First-principles data

crystal  space group  functional  saturation magnetisation μ_0M_s [T]
Cr1 F7 Li4  No. 216  r2SCAN+U  0.25